DFT results

Compound; System; Method; Remark; Segregation energy from substitutional solution in bulk molybdenum (negative when the solute is bound) [eV]
Ga at the Σ13 (510)[001] STGB in bcc Mo; lowest-energy interstitial site, one solute atom per 0.76 nm²; r²SCAN; this method missed its lab check; -0.21